DFT results

formula & space group & case & functional & result \\
\hline
uranium diantimonide & P4/nmm, #129 & P dopant on a Sb site (5-fold site), substituted fraction x = 1/16 & PBEsol & density of states within about 0.4 eV of the Fermi level 2.132 states/eV per atom; spin polarisation near the Fermi level -0.45 %; net spin moment of the cell 0.152 μB; largest spin moment on one atom 1.819 μB \\
Li4SrAs2 & R-3m & - & LDA & energy of formation -0.9 eV/atom \\